Calculated properties

Q: What does LAK on r2SCAN geometries give for an O atom (bonded to 2 In and 1 Ga; 2.91 Å from the defect) at an O vacancy holding two H (charge +2; as one H on metal and a hydroxyl; the missing O was bonded to 2 In and 1 Ga; nearest metals Ga at 1.9 Å, In at 2.7 Å, Ga at 3.0 Å, Ga at 3.2 Å and In at 3.4 Å) in indium gallium oxide (amorphous, 1 In per 2 Ga) (remark: such values missed their lab check; a learned potential made the glass)?
A: The quadrupole coupling C_Q of ¹⁷O is 5.46 MHz.

Q: What does DFT-r2SCAN give for an O atom (bonded to 2 In and 2 Zn; 3.98 Å from the defect) at interstitial H (charge -1; as a hydroxyl; nearest metals Zn at 2.3 Å, Zn at 2.5 Å, In at 2.6 Å, In at 2.6 Å and In at 2.8 Å) in indium zinc oxide (amorphous, 1 In per 2 Zn) (remark: such values missed their lab check; a learned potential made the glass; it may ionize in a larger cell; metals trap two of the electrons, and in HSE06 such forms are almost never as stable as charge +1; includes a lasting rearrangement of the glass; the sign means little, as η is near 1)?
A: The quadrupole coupling C_Q of ¹⁷O is -1.37 MHz and the field-gradient asymmetry η is 0.98.

Task: estimate the DFT-r2SCAN result for an O atom (bonded to 1 In and 3 Zn; 1.93 Å from the defect) at interstitial H (charge -1; as a hydroxyl; nearest metals Zn at 2.2 Å, Zn at 2.3 Å, Zn at 2.4 Å, Zn at 2.4 Å and Zn at 2.5 Å) in indium zinc oxide (amorphous, 1 In per 5 Zn) (remark: such values missed their lab check; a learned potential made the glass; metals trap two of the electrons, and in HSE06 such forms are almost never as stable as charge +1; includes a lasting rearrangement of the glass).
Answer: quadrupole coupling C_Q of ¹⁷O 1.39 MHz and field-gradient asymmetry η 0.40

Task: estimate the LAK on r2SCAN geometries result for an O atom (bonded to 2 Ga and 1 Zn; 3.05 Å from the defect) at an O vacancy (charge +2; the missing O was bonded to 2 Ga and 1 Zn; nearest metals Zn at 2.8 Å, Ga at 2.9 Å, Ga at 3.0 Å, Zn at 3.0 Å and Ga at 3.3 Å) in gallium zinc oxide (amorphous, 1 Ga per 2 Zn) (remark: such values missed their lab check; a learned potential made the glass; includes a lasting rearrangement of the glass).
Answer: quadrupole coupling C_Q of ¹⁷O 4.99 MHz

Task: estimate the HSE06 on r2SCAN geometries result for an O atom (bonded to 2 Ga and 2 Zn; to 1 Ga and 2 Zn without the defect; 3.30 Å from the defect) at interstitial H (charge +1; as a hydroxyl; nearest metals Ga at 2.3 Å, In at 2.5 Å, In at 2.5 Å, Ga at 2.6 Å and Ga at 2.8 Å) in amorphous mixed oxide of indium, gallium and zinc in the atomic proportions 1:4:1 (remark: such values missed their lab check; a learned potential made the glass; the sign means little, as η is near 1).
Answer: quadrupole coupling C_Q of ¹⁷O -3.29 MHz

Task: estimate the DFT-r2SCAN result for an O atom (bonded to 3 Ga at 1.86 to 1.96 Å) (the lower in coupling of 2 such) in indium gallium oxide (amorphous, 1 In per 5 Ga) (defect-free quenched configuration #7) (remark: such values missed their lab check; a learned potential made the glass).
Answer: quadrupole coupling C_Q of ¹⁷O 5.02 MHz and field-gradient asymmetry η 0.31

Task: estimate the LAK on r2SCAN geometries result for an O atom (bonded to 2 Ga and 2 Zn; 2.82 Å from the defect) at an O vacancy (charge +2; the missing O was bonded to 2 Ga and 1 Zn; nearest metals Zn at 2.4 Å, Ga at 2.5 Å, Ga at 2.8 Å, Ga at 2.9 Å and Zn at 3.3 Å) in gallium zinc oxide (amorphous, 2 Ga per 1 Zn) (remark: such values missed their lab check; a learned potential made the glass).
Answer: quadrupole coupling C_Q of ¹⁷O -2.24 MHz

Q: What does HSE06 on r2SCAN geometries give for an O atom (bonded to 2 In and 1 Zn at 1.93 to 2.13 Å) in amorphous mixed oxide of indium, gallium and zinc in the atomic proportions 5:1:6 (defect-free quenched configuration #5) (remark: such values missed their lab check; a learned potential made the glass)?
A: The quadrupole coupling C_Q of ¹⁷O is 3.13 MHz.